DFT results

crystal  space group  system  functional  result
NaGaTe2  I4/mcm  -  Boltzmann equation in r²SCAN  r2SCAN BTE mode-averaged phonon linewidth normalized by frequency at 300 K 10.00 %
NiMgGe₂O₆  R3  temperature: 300, grain: 50  Boltzmann equation in r²SCAN  r2SCAN BTE mode-averaged phonon linewidth normalized by frequency at 300 K 1.22 %; Wigner coherence term as a fraction of the total lattice thermal conductivity at 300 K (r2SCAN, Boltzmann transport) 1.88 %
Ga7AlP8  F-43m  -  Boltzmann equation in r²SCAN  r2SCAN BTE mode-averaged phonon linewidth normalized by frequency at 300 K 0.60 %
MoTiN₂  P6₃/mmc  temperature: 300  Boltzmann equation in r²SCAN  r2SCAN BTE mode-averaged phonon linewidth normalized by frequency at 300 K 2.90 %; Wigner coherence term as a fraction of the total lattice thermal conductivity at 300 K (r2SCAN, Boltzmann transport) 4.00 %
Ag3SbTe3  R3c  temperature: 300  Boltzmann equation in r²SCAN+rVV10  r2SCAN BTE mode-averaged phonon linewidth normalized by frequency at 300 K 43.60 %
CdHg₂Te₃  Imm2  temperature: 300  Boltzmann equation in r²SCAN+rVV10  r2SCAN BTE mode-averaged phonon linewidth normalized by frequency at 300 K 6.53 %; Wigner coherence term as a fraction of the total lattice thermal conductivity at 300 K (r2SCAN, Boltzmann transport) 12.16 %
LiGeTe2  P-1  -  Boltzmann equation in r²SCAN  r2SCAN BTE mode-averaged phonon linewidth normalized by frequency at 300 K 17.60 %
PtPb₂O₆  Pnnm  temperature: 300  Boltzmann equation in r²SCAN  r2SCAN BTE mode-averaged phonon linewidth normalized by frequency at 300 K 1.60 %; Wigner coherence term as a fraction of the total lattice thermal conductivity at 300 K (r2SCAN, Boltzmann transport) 4.00 %
Hg₄TeSe₂S  I-42m  -  Boltzmann equation in r²SCAN  r2SCAN BTE mode-averaged phonon linewidth normalized by frequency at 300 K 10.38 %
Ag₂BaSiS₄  I222  -  Boltzmann equation in r²SCAN  r2SCAN BTE mode-averaged phonon linewidth normalized by frequency at 300 K 11.01 %
Ba3Sn2  P4/mbm  temperature: 300  Boltzmann equation in r²SCAN  r2SCAN BTE mode-averaged phonon linewidth normalized by frequency at 300 K 2.10 %; Wigner coherence term as a fraction of the total lattice thermal conductivity at 300 K (r2SCAN, Boltzmann transport) 8.00 %
CaAs₂P  P-1  temperature: 300  Boltzmann equation in r²SCAN+rVV10  r2SCAN BTE mode-averaged phonon linewidth normalized by frequency at 300 K 1.76 %; Wigner coherence term as a fraction of the total lattice thermal conductivity at 300 K (r2SCAN, Boltzmann transport) 3.14 %